Computed values

RbKRh2O4 [P-6m2] by r2SCAN → electron DOS mass m_de 5.8 m_e, effective DOS N_c (T = 300 K) 3.5e+20 per cm³, energy of the next conduction band above the lowest one 0.01 eV, effective mass of holes 6.0 m_e, valence band DOS mass 11 m_e, valence-band effective DOS at 300 K 9.6e+20 per cm³